formula; symmetry; system; theory; remark; result
Sn2Te3; P1; +1% biaxial strain parallel to (001), zero out-of-plane strain; LAK; -; theoretical minimum vertical band gap 0.876 eV
Ru3Ir2NiAl2; P4/mmm; -; PET-OMat-S (machine-learned potential); -; K_0 234 GPa
InBi2Te4; R3m; R3m atomic arrangement with 30% mixed pairs; PET-OMat-S (machine-learned potential); doubtful: it includes the strain energy of another functional's geometry; ΔH_f -0.2 eV/atom
TaPt2; Fd-3m; in the TaCo2 lattice; hybrid DFT (HSE06); -; near-Fermi-level density of states (DOS, window half-width ≈ 0.2 eV) 0.586 states/eV per atom
SO3; P21/c; -; r2SCAN+D4; -; CBM effective mass 0.79 mₑ
Rb2SrCdAs2; P-4m2; -; PET-OMAD-S (machine-learned potential); -; lowest optical phonon frequency at Γ (imaginary shown as negative) 55.16 cm^-1
wolframite-type ScTaO4; P2/c; -; PET-MAD-S 1.6 (machine-learned potential); -; atomic volume 12 Å³ per atom
NbMo4Co; F-43m; -; DFT (PBEsol); "not the ground state; without LO-TO splitting"; highest optical phonon frequency at Γ 331 cm^-1